r2SCAN meta-GGA predicts that N at an interstitial site in Cu-Al compound CuAl2 (I4/mcm, tetragonal) (θ phase structure, 96-site supercell) has a largest principal component of the elastic dipole tensor P of 6.4 eV.

r2SCAN meta-GGA predicts that Cl on Cu's site in Cu (Fm-3m) (108-site supercell) has a largest principal component of the elastic dipole tensor P of 9 eV.

r2SCAN meta-GGA gives H at an interstitial site in Ru (P63/mmc, hexagonal) (96-site supercell) a largest principal component of the elastic dipole tensor P of 4.8 eV.